Computed values

## orthorhombic bismuth(III) fluoride
r2SCAN meta-GGA results
average on-site force constant of Bi: 187 N/m
average on-site force constant of F: 74 N/m

## sodium yttrium diphosphate (NaYP2O7) [P2_1]
r2SCAN meta-GGA results
average on-site force constant of Na: 40 N/m
average on-site force constant of Y: 246 N/m
average on-site force constant of P: 1037 N/m
average on-site force constant of O: 358 N/m

## Cs3 F7 Ge1 [P4/mbm]
r2SCAN meta-GGA results
average on-site force constant of Cs: 34 N/m
average on-site force constant of Ge: 607 N/m
average on-site force constant of F: 125 N/m

## CoAl2Cl8 [C2/c]
r2SCAN+U+rVV10 results
average on-site force constant of Co: 98 N/m
average on-site force constant of Al: 261 N/m
average on-site force constant of Cl: 103 N/m

## In4 Mg1 Mn1 S8 [R3m]
r2SCAN meta-GGA results
average on-site force constant of Mg: 98 N/m
average on-site force constant of Mn: 75 N/m
average on-site force constant of In: 126 N/m
average on-site force constant of S: 117 N/m

## Zn2P2S6 [R-3]
r2SCAN+rVV10 results
average on-site force constant of Zn: 53 N/m
average on-site force constant of P: 380 N/m
average on-site force constant of S: 155 N/m

## thallous tetrafluoroborate (TlBF4) [Pnma]
r2SCAN meta-GGA results
average on-site force constant of Tl: 30 N/m
average on-site force constant of B: 581 N/m
average on-site force constant of F: 210 N/m

## lithium guanidinate (CH4LiN3) [P2_1/c]
r2SCAN+rVV10 results
average on-site force constant of Li: 78 N/m
average on-site force constant of C: 863 N/m
average on-site force constant of N: 658 N/m
average on-site force constant of H: 258 N/m